First-principles data

formula	space group	case	functional	lattice constant a [Å]	lattice constant b [Å]	lattice constant c [Å]	mean distance from the doped site to its 2 nearest neighbours [Å]	change in volume per atom [%]
CaSiN2	Pna21	As substitutional on N (site 2 of 2), 1 in 16	r²SCAN	5.546	7.188	5.287	2.280	6.291